Simulation summary

scandium tin selenide (Sc4SnSe3) (space group Cmmm, no. 65), (010) in-plane biaxial strain of -2.25% by HSE06 => D(E) averaged from about 0.2 eV below to about 0.2 eV above E_F 0.297 states/eV per atom, strain energy 15.03 meV per atom, mean in-plane stress (negative in compression) -5.323 GPa